Simulation summary

crystal & space group & theory & largest persistent d-electron local moment in the paramagnet [μB] & maximum instantaneous local moment of a d shell [μB] & QP mass enhancement \\
\hline
IrCo2Pt & R-3m & PBEsol+DMFT & 0.929 & 1.691 & 2.123 \\
ScCo4Sb2 & P4_2/mnm & PBEsol+DMFT & 0.560 & 1.503 & 1.857 \\